DFT results

[r2SCAN] Ti5NiSb3 in P63/mcm, Zr substituting for Ti (8-fold site), 1 in 20: electronic density of states near the Fermi level (within about 0.4 eV) = 0.723 states/eV per atom
[LDA] ZnCr4V5 (101) surface in P4/mmm, film thickness 11.4 Å: electronic density of states near the Fermi level (within about 0.2 eV) = 1.044 states/eV per atom
[r2SCAN] Sn6Pt5Mg4 in Cm, V_Mg^0 (site 4 of 4), 45-atom supercell: electronic density of states near the Fermi level (within about 0.4 eV) = 0.396 states/eV per atom
[OFR2] Ta4Hf3C7 in R-3m (remark: doubtful: it includes the strain energy of another functional's geometry): heat of formation = -0.91 eV/atom
[r2SCAN] scheelite ZrGeO4, Ag_Ge, sublattice concentration 1/4: net spin magnetisation per cell = 1 μB, largest local spin magnetic moment μ_spin = 0.286 μB
[LDA] Bi4InTe7 in P-3m1, V_Te^0 (site 3 of 4), 36-atom supercell: electronic density of states near the Fermi level (within about 0.4 eV) = 0.310 states/eV per atom
[r2SCAN] InCo4O8 (001) surface in F-43m, film thickness 4.1 Å: largest local spin magnetic moment μ_spin = 0.177 μB
[r2SCAN] K2N2F (010) surface in C2/m, film thickness 7.6 Å: surface formation energy = 0.32 J m⁻²
[HSE06] Y2Sc4AlN7 in R-3m, neutral Y vacancy, 42-atom cell (remark: doubtful): net spin magnetisation per cell = 1 μB
[PBEsol] FeCo4 in P-3m1, (10-10) surface, 8.5 Å film: electronic density of states near the Fermi level (within about 0.2 eV) = 1.016 states/eV per atom, spin polarisation near the Fermi level = -63.47 %, largest local spin magnetic moment μ_spin = 2.767 μB
[rev-vdW-DF2] CuBaAs (110) surface in I4_1md, film thickness 9.4 Å: calculated lowest direct bandgap = 0.445 eV
[PBEsol+DMFT] PdBaSbO6 (11-20) surface in P312, film thickness 7.9 Å: highest long-lived on-site d-electron moment in the paramagnetic (PM) phase = 0.183 μB, max. instantaneous d moment = 1.213 μB, mass enhancement factor = 1.088